{"compound": "amorphous SiO2 with 4.1 OH per nm²", "system": "reaction [C2F3O2]* + Hf(NMe2)4 → NMe2* + [C2F3O2]Hf(NMe2)3 (Hf(NMe2)4 = tetrakis(dimethylamido)hafnium) at a full inhibitor layer of CF3COOH (bound by CF3COOH + OH* → C2O2F3* + H2O; 3.4 per nm²), less one molecule per cell,, 1.45 nm² cell, gas at 10 Pa", "method": "transition-state theory on r²SCAN+rVV10", "remark": "not checked against measurements; a higher saddle may lie on the way; an unconfirmed saddle; one patch of a glass that a learned potential made; the slab has a lower form; with estimated vibrations", "Arrhenius activation energy Ea with the adsorbed state as initial state, T = 250 °C [eV]": 0.10, "log₁₀ of the Arrhenius prefactor for the surface reaction starting from the adsorbed state, in s⁻¹, at 250 °C": 9.9, "log10 of the forward rate constant from the adsorbed state (s⁻¹) at 250 °C": 8.9, "log10 of the back-reaction rate constant in s⁻¹ at 250 °C": 6.1, "log10 of the reactive uptake coefficient at 250 °C": -4.5}